DFT-PBEsol run on tetragonal MnCoFe2Al8 (space group P4/mmm), 1/1 SL finished: density = 4.840 g/cm³, mean distance to the nearest neighbour = 2.479 Å, lattice constant a = 2.994 Å, lattice constant c = 16.90 Å, mean distance from Mn to its 8 nearest neighbours = 2.489 Å, mean distance from Co to its 8 nearest neighbours = 2.482 Å
DFT (LDA) run on orthorhombic SnPbSb2O4Cl2 (space group Amm2) finished: volume = 18 Å³ per atom
PET-OMat-S (machine-learned potential) run on wurtzite-derived Mg2SbN3 (space group Cmc21) finished: volume = 14 Å³ per atom
PET-OMAD-S (machine-learned potential) run on orthorhombic Cu2AgIn (space group Pmmn) finished: formation energy = 0.0 eV per atom
DFT-r2SCAN run on rhombohedral BaSrGaNbO6 (space group R-3m), 2/2 SL (remark: doubtful) finished: hole mass (harmonic mean over directions) = 1.265 m_e
TPSS run on hexagonal CaFeRuNi3 (space group P6/mmm), 1/1 SL (remark: doubtful: it includes the strain energy of another functional's geometry) finished: formation energy = 0.1 eV per atom
RPA@PBEsol run on Cu3Au-type PtNi3 (remark: doubtful: it includes the strain energy of another functional's geometry) finished: formation energy = -0.1 eV per atom
PET-OMat-S (machine-learned potential) run on tetragonal YCoFeSi2 (space group I-4m2) finished: shear modulus (Hill average) = 94.70 GPa, Young's modulus (Hill average) = 233.5 GPa, elastic constant C11 = 270.8 GPa, elastic constant C12 = 91.86 GPa, elastic constant C13 = 88.04 GPa, elastic constant C33 = 236.8 GPa